compound  system  functional  remark  transition-state energy relative to the adsorbed state [eV]  apparent barrier referenced to separated reactants [eV]  E_a,rev (from adsorbed products) [eV]  E_a,overall incl. desorption (largest energy increase from any state to a later one) [eV]
H-covered Si(001)-2×1  reaction GeCl4(g) + H* → GeCl3* + HCl(g) (exchange with a surface group; the two bonds swap partners) at a surface Si atom, 2.36 nm² cell  ωB97M-V//r2SCAN+rVV10 with a CCSD(T) cluster correction  not checked against measurements  1.91  1.50  1.99  1.91